When a Ru atom occupying a Ni lattice site (RuNi) in O1-nickel(IV) oxide (P$\bar{3}$m1) (1 in 9) is calculated with r2SCAN+D3(BJ), the total spin moment per cell is 2 Bohr magnetons and the maximum atom-resolved spin moment is 1.691 Bohr magnetons.